DFT results

Q: What does DFT (r2SCAN) give for galena (PbS) in Fm-3m (+3% biaxial strain in the (111) plane)?
A: The theoretical bandgap energy is 0.4 eV.
Experiment gives unstrained PbS (Fm-3m) a band gap of 0.4 eV (298 K).